## orthorhombic chromium thiobromide (Pmmn, No. 59), point defect V$_\text{Cr}$ (q = 0), 36-site supercell
HSEsol results
remark: doubtful
computed largest energy gap near the Fermi level: 0.396 eV
computed electronic gap between occupied and empty levels: 0.396 eV
total spin moment per cell: 30 μB
maximum local spin moment: 3.120 μB
experiment: undoped CrSBr (Pmmn): band gap 1.5 eV (single crystal, direct, approximate value)

## trigonal ordered In$_{0.5}$Al$_{0.5}$As (P3m1, No. 156), (11$\bar{2}$0) face, 4.1 Å thick
r²SCAN results
ionization potential (IP): 5.7 eV

## Mo2S3Se (P3m1), neutral S-on-Se antisite, 24-atom cell, from the pure elements
PBE+D3(BJ) results
formation energy: -0.6 eV

## rhombohedral ordered Ga$_{0.75}$Al$_{0.25}$As (R3m, No. 160), (11$\bar{2}$0) face, 6.0 Å thick
GGA-PBEsol results
CBM depth below vacuum: 4.9 eV